Simulation summary

Ag2HgGeTe4 (space group No. 82), (110) surface plane, terminated by AgGeTe2 over Te and, on the other side, terminated by Te over AgHg
functional: r2SCAN+rVV10
average surface energy: 0.41 J m-2
mean tensile surface stress τ (in-plane average): 0.8 N/m

Rb2Cu(H2P2O7)2·2H2O (space group No. 2), (010) surface plane, terminated by half a layer of O over H
functional: r2SCAN meta-GGA
scalar surface stress ½ Tr f (positive if tensile): 0.4 N/m

TiCuGe (space group No. 62), isolated Nb solute atom
functional: r2SCAN meta-GGA
remark: it replaces Ti; with a chemical potential of -1.38 eV for the replaced atom
solution energy relative to the elemental solute: -0.93 eV

tetragonal Mn3Ge (space group No. 139), (101) surface plane, terminated by half a layer of Mn over Mn and Ge
functional: r2SCAN meta-GGA
surface energy per unit area: 1.87 J m-2

C3H12Li2N6O7S (space group No. 15), (100) surface plane, terminated by H over O, from the bulk band edges
functional: r2SCAN+rVV10
electron affinity: 0.62 eV

Tb4N2Se3 (space group No. 12), (001) surface plane, terminated by half a layer of Se over Tb
functional: r2SCAN meta-GGA
remark: 4f levels left out
scalar surface stress ½ Tr f (positive if tensile): 0.2 N/m

CuScS2 (space group No. 156), Cl substituting for S, 1a site, fractional coordinates 0, 0, 0.62, growth limit where the defect forms most readily
functional: r2SCAN with HSE06 band edges
energy of defect formation with the Fermi level at the gap centre: 0.76 eV

Li2CuAs (space group No. 194), (10-11) surface plane, terminated by Li over LiCu
functional: r2SCAN meta-GGA
surface energy per unit area: 0.81 J m-2